DFT-r2SCAN run on orthorhombic Ge3O8Si (space group Immm), cell parameters taken from Sn3SiO8 finished: average nearest-neighbor distance = 1.941 Å, avg. NN distance at the Ge site (6 neighbors) = 2.015 Å
DFT-r2SCAN run on rhombohedral In2P2Sr (space group R-3m), cell parameters taken from CaIn2P2 finished: average nearest-neighbor distance = 2.676 Å, avg. NN distance at the Sr site (6 neighbors) = 3.010 Å
DFT-PBEsol run on monoclinic Cu3Ni2 (space group C2/m), cell parameters taken from Mo3Ni2 finished: average nearest-neighbor distance = 2.534 Å, mean first-shell distance at the Cu site = 2.738 Å
DFT-r2SCAN run on Y2TiRh3 (space group P4/mmm), on the lattice of Sc2TiRh3 finished: average nearest-neighbor distance = 2.705 Å, avg. NN distance at the Y site (14 neighbors) = 2.978 Å
DFT-HSE06 run on zircon-type HfO4Si, uniaxially strained by +1.5% along [001], zero transverse strain finished: average nearest-neighbor distance = 1.712 Å, shortest Si–neighbor distance in the first coordination shell = 1.630 Å, largest Si–ligand distance in the first coordination shell = 1.630 Å
r²SCAN+rVV10 run on monoclinic GePdS4 (space group P2/m), cell parameters taken from PdGeSe4 finished: average nearest-neighbor distance = 2.429 Å, avg. NN distance at the S site (3 neighbors) = 2.445 Å
DFT-r2SCAN run on orthorhombic N4NbTa2Zr (space group Pmm2), cell parameters taken from HfZrTa2N4 finished: average nearest-neighbor distance = 2.210 Å, avg. NN distance at the Nb site (6 neighbors) = 2.254 Å
DFT-r2SCAN run on rhombohedral GeO6Sc2Zn (space group R3), under +1.8% shear between [11-20] and [1-100] finished: average nearest-neighbor distance = 1.947 Å, shortest Sc–neighbor distance in the first coordination shell = 2.051 Å, largest Sc–ligand distance in the first coordination shell = 2.173 Å